RuRh2 in P-3m1 | DFT (PBEsol) | near-Fermi-level density of states (DOS, window half-width ≈ 0.4 eV) 1.085 states/eV per atom
Zr₂TiN₃ in P3̄m1, no. 164, substitutional Hf on the Ti site, 1 in 4 | DFT (PBE) | near-Fermi-level density of states (DOS, window half-width ≈ 0.4 eV) 0.348 states/eV per atom
C40 VSi2 in P6422, Ti substituting for V, 11.1% Ti | DFT (PBE) | near-Fermi-level density of states (DOS, window half-width ≈ 0.4 eV) 0.446 states/eV per atom
ordered In₀.₅Al₀.₅As₀.₅Sb₀.₅ in P3m1, no. 156, substitutional Sn on the Sb site, 1 in 9 | DFT (PBEsol) | near-Fermi-level density of states (DOS, window half-width ≈ 0.4 eV) 0.116 states/eV per atom
Ge₂SiC in P3m1, no. 156, substitutional Sb on the Ge site (3-fold site), 1 in 18 | GFN1-xTB (tight binding) | near-Fermi-level density of states (DOS, window half-width ≈ 0.4 eV) 0.160 states/eV per atom
ordered Nb₀.₅Ta₀.₅Al₃ in Cmmm, no. 65 | DFT (r2SCAN) | near-Fermi-level density of states (DOS, window half-width ≈ 0.4 eV) 0.156 states/eV per atom
Ta6CN2 in P-31m, S substituting for N, 1 in 6 | DFT (PBEsol) | near-Fermi-level density of states (DOS, window half-width ≈ 0.4 eV) 0.359 states/eV per atom
Ni₈Ag₂Cu₂Sn₃Sb in I4/mmm, no. 139 | DFT (PBEsol) | near-Fermi-level density of states (DOS, window half-width ≈ 0.4 eV) 0.542 states/eV per atom | mixing enthalpy with respect to P4/mmm Ni₄AgCuSn₂ and P4/mmm Ni₄AgCuSb₂ -9.104 meV/atom